Simulation summary

ordered CdSe0.5Te0.5 in P3m1, trigonal, magnesium replacing cadmium (Mg_Cd) (next to 1 Se and 3 Te), 1 in 16 by HSE06 => calculated widest band gap in the vicinity of the Fermi level 1.123 eV, calculated energy gap between occupied and unoccupied states 1.123 eV
VTa2Si2 in P4/mbm, tetragonal, hafnium replacing vanadium (Hf_V), 1 in 6 by PBEsol+SOC => DOS near EF (about ±0.4 eV) 0.628 states/eV per atom
Zn4Sc5La(101) slab in P4/mmm, tetragonal, 9.8 Å film by r²SCAN => mean nearest-neighbour distance 2.876 Å, film thickness (nucleus to nucleus) 8.945 Å, minimum atomic pair distance r_min 2.747 Å
NaLaNiWO6 in P21/m, neutral O vacancy (site 4 of 4), 40-atom cell by PBEsol0 => calculated energy gap between occupied and unoccupied states 1.596 eV, cell spin magnetic moment 6 μB, largest atomic spin magnetic moment 1.734 μB